Calculated properties

SrBi2O4 (R-3m) by rev-vdW-DF2 => elastic constant C33 50.62 GPa, elastic constant C44 4.68 GPa, Poisson's ratio (Voigt–Reuss–Hill average) 0.407
tetragonal SnFeMg (P4/nmm), spins up-up-down-down by DFT (PBEsol) => net magnetization 0.00 Bohr magnetons per atom
AgCuBi2O2Se2 (P-4m2) by sX-LDA => calculated E_gap 1.19 eV
orthorhombic GaAlFe2Mn4 (Pmmm) by DFT (r2SCAN) => net magnetization 1.77 Bohr magnetons per atom
tetragonal SnHgCu2S4 (I-42m), -3% biaxial strain in the (001) plane by DFT (PBEsol) => strain energy per atom 8.998 meV/atom, average in-plane stress (tensile positive) -2.302 GPa
monoclinic ZnAg2SiSSe3 (Cm), -1.2% biaxial strain in the (001) plane by evGW0@r²SCAN => calculated direct band gap 2.002 eV
tetragonal AlIn2YSb4 (I4/mmm) by PET-MAD-S 1.6 (machine-learned potential) => elastic constant C44 9.42 GPa, Poisson's ratio (Voigt–Reuss–Hill average) 0.346, polycrystalline longitudinal elastic wave velocity v_l 3.769 km/s, transverse sound velocity v_t of the polycrystalline aggregate 1.829 km/s, Debye characteristic temperature from elastic data 201.7 K
Ce2Ir3PdSi4 (P-4m2), at 7.5 GPa by DFT (PBEsol) => net magnetization 0.03 Bohr magnetons per atom